First-principles data

## hydrogenated amorphous silicon (a-Si:H) containing 10% hydrogen (H$_{12}$Si$_{108}$ supercell), reaction Si-H + NH3 → Si-NH2 + H2 of one molecule with one Si-H bond, one typical site, bond length 1.5 Å, first shell of attacked Si: H 1.50 Å, Si 2.35 Å, Si 2.36 Å, Si 2.36 Å, first shell of leaving H: 1 Si
r²SCAN on r²SCAN+rVV10 geometries results
remark: barely checked against measurements; a learned potential made the glass; some cells of the glass have a lower form; probably about 0.2 eV too low, to judge by coupled cluster on molecules; the highest of 2 saddles
transition state energy E$_{TS}$ (referenced to the free gas and pristine glass): 1.81 eV

## post-reaction complex of the gas-phase protolysis Sn(N(CH$_{3}$)$_{2}$)4 + HCOOH → Sn(N(CH$_{3}$)$_{2}$)3(HCOO) + HN(CH$_{3}$)$_{2}$, singlet state
r²SCAN-D4//ωB97X-D3(BJ) results
remark: not checked against measurements
relative enthalpy at 298 K (vs. separated reactants): -122.9 kJ mol⁻¹

## InAlP$_{2}$ (space group P$\bar{4}$m2, No. 115), tin-on-indium substitution (Sn$_{In}$)
hybrid DFT (HSE06) results
remark: a lower state may be missing; a charge may not be stable; this method missed its lab check on levels
emission bandwidth at 300 K for hole capture by a center of charge 0: 0.22 eV

## m-phase HfO$_{2}$(010) film between TiN(001) contacts, Si on Hf's site (3.1 Å into the monoclinic HfO2(010) from the electrode's outer plane; nearest its centre are Si at 0.0 Å, O at 1.6 Å and O at 1.6 Å) in a stack
PBEsol on r²SCAN geometries results
remark: atoms' shifts narrowly missed their lab check; one small model of the interface; the stack has a lower, rebuilt form; includes a wider rearrangement of the stack
mean initial-state O 1s core-level shift (CLS) in binding energy due to the defect for 2 atoms at 3.3 Å from its centre: -0.06 eV
initial-state Hf 4f XPS shift produced by the defect at a single atomic site 3.3 Å from its center: 0.12 eV
defect-induced chemical shift of the hafnium 4f binding energy (initial state, one atom, 3rd highest value among 3 environments at 3.4 Å from the defect centre): 0.17 eV
initial-state ΔBE(Hf 4f) due to the defect (single atom, 2nd highest ΔBE of 3 site types 3.4 Å from defect center): 0.23 eV
defect-induced initial-state Hf 4f binding-energy shift for one atom 3.4 Å from the defect center (highest value among 3 site types at that distance): 0.52 eV
defect-induced O 1s XPS binding energy shift in the initial-state approximation for the one atom of the lower-valued of 2 types located 3.4 Å from the center of the defect: -0.09 eV